GaAlAs2 (P-4m2) with a substitutional S concentration of 3.4×10²⁰/cm³ (1.56% of As lattice sites), ordered alloy phase, periodic dopants in the neutral charge state, undoped r2SCAN lattice vectors, spin-orbit effects omitted | TASK on r2SCAN geometries (remark: not checked against measurements; the sampled k-points may miss some valleys) | Fermi level relative to the conduction band minimum of the undoped host at the same electron concentration with a jellium background 0.367 eV
MgZnO2 (Pmc21) with H on 1.56% of the O sites (6.6×10²⁰ cm⁻³), ordered alloy, periodic array of neutral dopants, site beside 2 Mg and 2 Zn, at the undoped r2SCAN lattice, site symmetry m, no spin-orbit coupling | DFT-r2SCAN (remark: not checked against measurements; another form is close in energy, and other methods may prefer it; the Fermi level is uncertain) | EF − EC 0.631 eV
GaN (hexagonal, P63mc) with 6.25% Zr occupancy on the Ga site (2.7×10²¹ cm⁻³), periodic neutral impurities, r2SCAN lattice of the undoped host, spin-orbit coupling neglected | TASK on r2SCAN geometries (remark: not checked against measurements; dopant states pin the Fermi level, so the carrier count is an estimate) | EF − EC 1.456 eV
GaAlAs2 (P-4m2) at a substitutional Si doping level of 1.4×10²¹/cm³ (12.5% of Ga positions), ordered alloy phase, periodic dopants in the neutral charge state, undoped r2SCAN lattice vectors, spin-orbit effects omitted | DFT-r2SCAN (remark: not checked against measurements) | electron Fermi energy (EF − Ec) from the unperturbed host band structure at the same carrier concentration 0.552 eV | rigid-band density of states at the Fermi level of the undoped host at the same electron concentration 7.2e+21 per eV per cm³
BAs (space group F-43m) doped with 5.7×10²⁰ cm⁻³ Se occupying 1.56% of the As sublattice, periodic neutral impurities, r2SCAN lattice of the undoped host, spin-orbit coupling neglected | LAK on r2SCAN geometries (remark: not checked against measurements) | electron Fermi energy (EF − Ec) from the unperturbed host band structure at the same carrier concentration 0.193 eV | rigid-band density of states at the Fermi level of the undoped host at the same electron concentration 4.7e+21 per eV per cm³
3C-SiC (F-43m) with Se on 6.25% of the C sites (3.0×10²¹ cm⁻³), periodic array of neutral dopants, at the undoped r2SCAN lattice, no spin-orbit coupling | TASK on r2SCAN geometries (remark: not checked against measurements) | electron Fermi energy (EF − Ec) from the unperturbed host band structure at the same carrier concentration 1.512 eV | rigid-band density of states at the Fermi level of the undoped host at the same electron concentration 7.5e+21 per eV per cm³
3C-SiC (F-43m) with Se on 3.12% of the C sites (1.5×10²¹ cm⁻³), periodic array of neutral dopants, at the undoped r2SCAN lattice, no spin-orbit coupling | TASK on r2SCAN geometries (remark: not checked against measurements) | electron Fermi energy (EF − Ec) from the unperturbed host band structure at the same carrier concentration 1.031 eV | rigid-band density of states at the Fermi level of the undoped host at the same electron concentration 5.2e+21 per eV per cm³
cubic SrTiO3 (Pm-3m) doped with Nb on 6.25% of the Ti sites (1.0×10²¹ cm⁻³), periodic neutral impurities, r2SCAN lattice of the undoped host, spin-orbit coupling neglected | LAK on r2SCAN geometries (remark: not checked against measurements; forms that distort the whole host were lower) | electron Fermi energy (EF − Ec) from the unperturbed host band structure at the same carrier concentration 0.147 eV | rigid-band density of states at the Fermi level of the undoped host at the same electron concentration 1.3e+22 per eV per cm³